Q: What does PBEsol+U+SOC give for Mg2GdAg in I4/mmm (at 3 GPa)?
A: The DOS within ~0.4 eV of EF is 0.435 states/eV per atom, the highest spin moment of any atom is 7.013 μB and the largest magnitude of the atomic orbital moment μL is 0.012 μB.

Task: estimate the r2SCAN+rVV10 result for Cu2 Nb1 Sn4 Zr1 in Cm (at a pressure of 4 GPa).
Answer: DOS within ~0.4 eV of EF 0.297 states/eV per atom